formula; space group; system; theory; remark; E_f [eV/atom]
Co-Ni-Pt-Cu compound CoNiPtCu3; No. 156; 2/2 SL; DFT (r2SCAN); doubtful: it includes the strain energy of another functional's geometry; 0.0
Y3Si2F; No. 115; -; DFT (PBEsol); -; -1.2
Ni-Cu-Al-In compound Ni2Cu2AlIn; No. 156; 2/2 SL; PET-OMat-S (machine-learned potential); -; 0.1
YNbN2S; P-6m2; -; DFT (PBE); doubtful: it includes the strain energy of another functional's geometry; -1.4
Al4P3N; No. 38; -; PBE+D3(BJ); doubtful: it includes the strain energy of another functional's geometry; -0.6
NbTaCN; No. 187; 2/2 SL; DFT-LDA; doubtful: it includes the strain energy of another functional's geometry; -0.9
mercury zinc telluride HgZnTe2; No. 156; -; DFT (PBE); doubtful: it includes the strain energy of another functional's geometry; -0.3
GaAlIn2Sc2N6; No. 25; 2/2 SL; PET-MAD-S 1.6+D3(BJ) (machine-learned potential); -; -1.0
aluminum gallium antimonide AlGaSb2; No. 21; -; PET-OMat-S (machine-learned potential); -; 0.1
lanthanum palladium germanide LaPd2Ge2; No. 139; -; LAK; doubtful: it includes the strain energy of another functional's geometry; -0.8
niobium tungsten selenide NbWSe4; No. 187; -; DFT (PBE); doubtful: it includes the strain energy of another functional's geometry; -0.7
MoGeSi; Cmcm; -; DFT-LDA; -; -0.4